[hybrid DFT (HSE06)] 4H-SiC, B_Si–Ga_Si complex, 4H polytype, charge -1, spin 1/2, on the hexagonal site of Si and the hexagonal site of Si, about C1 symmetry, nucleus: C with 3 Si at 1.85 to 1.87 Å and 1 Ga at 1.98 Å, 3.29 Å from the atom with the most spin: ¹³C hyperfine A-tensor eigenvalue closest to zero = -0.57 MHz, intermediate-magnitude principal value of the ¹³C hyperfine tensor = -0.67 MHz, ¹³C hyperfine tensor eigenvalue with the largest absolute value = 20.6 MHz, core spin-polarisation contribution to the ¹³C Fermi contact term = -7.89 MHz
[hybrid DFT (HSE06)] diamond (C), Mg_C–C_i complex, charge -1, spin 1/2, about Cs symmetry, nucleus: C with 4 C at 1.38 to 1.55 Å, 1.38 Å from the atom with the most spin: ¹³C hyperfine A-tensor eigenvalue closest to zero = -22.9 MHz, intermediate-magnitude principal value of the ¹³C hyperfine tensor = -24.7 MHz, ¹³C hyperfine tensor eigenvalue with the largest absolute value = -29.0 MHz, core spin-polarisation contribution to the ¹³C Fermi contact term = 3.08 MHz